Formula & System & Method & Remark & Fragmentation energy at 0 K [eV] \\
\hline
the gas-phase dissociation CF3SH⁺ → CF2SH⁺ + F & parent molecule: trifluoromethanethiol & ωB97M-V//ωB97X-D3(BJ) & not checked against measurements & 2.08 \\
fragmentation of gaseous MoO₂Cl₂(OH₂)⁺ to MoO₂Cl(OH₂)⁺ and a neutral Cl atom & - & ωB97M-V//ωB97X-D3(BJ) & not checked against measurements & 0.88 \\
reaction IrH(CO)⁺(g) → IrH⁺(g) + CO(g) & - & ωB97M-V//ωB97X-D3(BJ) & not checked against measurements; includes a large, rough spin-orbit shift & 2.82 \\
gas-phase dissociation SiMe2F(NHSiMe3)⁺ → SiMe2(NHSiMe3)⁺ + F & - & ωB97M-V//ωB97X-D3(BJ) & not checked against measurements & 3.70 \\
Ga(SiH₃)₂⁺ → SiH₃⁺ + Ga(SiH₃) (gas phase) & - & ωB97M-V//ωB97X-D3(BJ) & not checked against measurements & 3.24 \\
the gas-phase dissociation CrO2F⁺ → CrOF⁺ + O & - & ωB97M-V//ωB97X-D3(BJ) & not checked against measurements; unsure, as CCSD(T) disagrees; the double hybrid and the other functionals disagree & 2.43 \\
the gas-phase dissociation InMe2(dmp)⁺ → InMe(dmp)⁺ + CH3 & dmp: 3-dimethylaminopropyl & ωB97M-V//ωB97X-D3(BJ) & not checked against measurements & 0.71 \\
gas-phase dissociation Si2Br6⁻ → SiBr3⁻ + SiBr3 & parent molecule: hexabromodisilane & ωB97M-V//ωB97X-D3(BJ) & not checked against measurements & 1.49 \\
gas-phase reaction GeH₃(SH)⁻ → GeH₂(SH) + H⁻ & - & ωB97M-V//ωB97X-D3(BJ) & not checked against measurements; the ion is at best metastable & 2.51 \\
gas-phase dissociation PCl2(SMe)⁻ → PCl(SMe) + Cl⁻ & - & ωB97M-V//ωB97X-D3(BJ) & not checked against measurements & 0.89 \\
gas-phase dissociation CH2=CMeCOOMe⁻ → CH3OCO⁻ + CH3CCH2 & parent molecule: methyl methacrylate & ωB97M-V//ωB97X-D3(BJ) & not checked against measurements; the ion is at best metastable & 2.86 \\
gas-phase reaction InH(OH)⁻ → In(OH) + H⁻ & - & ωB97M-V//ωB97X-D3(BJ) & not checked against measurements & 1.86 \\